Calculated properties

Within rev-vdW-DF2, an antiparallel heterobilayer of HfS2 on ZrS2 undergoing interlayer sliding from AbC AcB to AbC BaC (stacking order: bottom → top, anions: uppercase, in-plane lattices: strained to match) (remark: not checked against measurements) is found to have a peak shear stress τ_max, sliding from the AbC AcB stacking of 263 MPa.
a bilayer of WSiGeN4 (N-Si-N-W-N-Ge-N from the bottom) on MoSi2N4 sliding from AbBcBbA BaAcAaB to AbBcBbA CbBaBbC stacking (stacking order: bottom → top, anions: uppercase, in-plane lattices: strained to match) was studied in DFT (LDA) (remark: not checked against measurements), where its peak interlayer shear stress (out of AbBcBbA BaAcAaB stacking) equals 1277 MPa.